Calculated properties

Crystal; Space group; System; Method; Remark; Result
Pca2₁ ZrO2 with Ga on 6.25% and Ta on 6.25% of the cation sites; -; zero stress, single Zr28Ga2Ta2O64 SQS cell, homogeneous polarization switching with polar and spacer layers interchanged; r²SCAN; not checked against measurements; "ΔE between final and initial polarization states, E_final − E_initial, with dopants kept on their original sites 8.4 meV per formula unit; spontaneous polarization P_s (half the switched charge along c) 44.8 μC cm⁻²"
sinoite (Si2ON2); -; substitutional F impurity at the N site; r2SCAN with HSE06 band edges; -; "zero-phonon line for electron capture in charge state +2 3.78 eV; E_rel (e⁻ capture at q = +2) 2.55 eV; average vibrational quantum for electron capture by a centre of charge +2 37 meV; lower limit on the Huang–Rhys factor for electron capture by a center of charge +2 69.2; classical CC-diagram barrier to nonradiative electron trapping by a defect of charge +2 0.15 eV; emission FWHM at 300 K for electron capture in charge state +2 0.92 eV"
the reaction CH3NH2* → CH3NH* + H* on Al-terminated θ-CuAl2(001); -; -; harmonic transition-state theory on optB88-vdW//rev-vdW-DF2; the same calculation in rev-vdW-DF2 missed its lab check on barriers; "log10 of the forward rate constant in s⁻¹ at 200 °C 6.0; log10 of the forward rate constant in s⁻¹ at 300 °C 7.3; log10 of the forward rate constant in s⁻¹ at 400 °C 8.2; lg(k_rev/s⁻¹) at 300 °C, site-normalised, unit coverages 3.0; log10 of the reaction probability per gas-surface collision at 300 °C -0.3"
4H-SiC; P6_3mc, no. 186; Mg–H defect pair (Mg_Si–H_i), 4H polytype, charge state 0, C1 symmetry, close to Cs; r²SCAN; -; "H-C bond distance at the defect in the 96-site cell with one k-point 1.085 Å; net spin magnetic moment 1 Bohr magnetons"
AlN; -; vacant Al site, total magnetic moment 1 μB for q = -2 and 0 μB for q = -3, metastable configuration at q = -2; HSE; such energies were too low in their lab check; "vertical emission energy for radiative capture of an electron by the defect in charge state -2 1.96 eV; vertical defect-to-conduction-band transition energy, initial charge -3 3.44 eV; classical (Franck-Condon) emission energy for radiative hole capture at charge -3 2.15 eV; vertical excitation energy from the VBM to the defect level, initial charge state -2 3.63 eV"
regular network O atom close to the interface of amorphous HfO2 on amorphous InGaZnO4; -; 1.8 Å into the amorphous HfO2 from interface 1, total charge +1, reaction: O-H → H on another O, sought towards the channel's middle; HISS + transition-state theory with a kT/h prefactor; "one path at one site in one model; not checked against measurements"; "order of magnitude, log10(k/s⁻¹), of the forward rate with zero-point vibrational energy correction at 125 °C 10.7; order of magnitude, log10(k/s⁻¹), of the forward rate with zero-point vibrational energy correction at 400 °C 11.8; log10 k_r (s⁻¹, ZPE-corrected, T = 125 °C) 7.9; log10 k_r (s⁻¹, ZPE-corrected, T = 400 °C) 10.2"
isolated neutral Mn–Ru diatomic system; -; lowest state found, E(AB) − E(A) − E(B); scalar-relativistic PBE0; not checked against measurements; "interaction potential at an internuclear distance of 0.6 Å 984.9 eV; interaction potential at an internuclear distance of 0.7 Å 532.1 eV; interaction potential at an internuclear distance of 0.8 Å 296.7 eV; interaction potential at an internuclear distance of 0.9 Å 171.5 eV; interaction potential at an internuclear distance of 1 Å 100.8 eV; interaction potential at an internuclear distance of 1.1 Å 59.18 eV"
gas-phase CF3CF2CH3 fragmenting into CH3CFCF3 and atomic fluorine; -; parent molecule: 1,1,1,2,2-pentafluoropropane; CCSD(T)//ωB97X-D3(BJ); not checked against measurements; BDE(0 K) 5.10 eV